Sc6Ga2N (space group Fm-3m) | HSE06 | bulk modulus B: 86 GPa
MgAgGaTe3 (space group Cm) | PET-MAD-S 1.6 (machine-learned potential) | bulk modulus B: 41 GPa
SrHOBr (space group P63mc) | r2SCAN | bulk modulus B: 37 GPa
RbCuC2 (space group P42/mmc) | PBEsol | bulk modulus B: 31 GPa